Simulation summary

With rev-vdW-DF2, we obtain for the band of the O-C stretch of CH3 bonded to O (one mode per cell) at the reacting site after the step O-HfCl3* + MeOH → O-HfCl2(OMe)* + HCl (earlier: HfCl4 binds at O-H and loses Cl as HCl) on Q³ α-cristobalite SiO₂(101) surface (4.9 SiOH nm⁻²) (simulation cell of 1.6 nm²) (remark: not checked against measurements; the product may have lower forms) an IR band intensity per simulation cell (electric field along the surface normal) of 40 km/mol.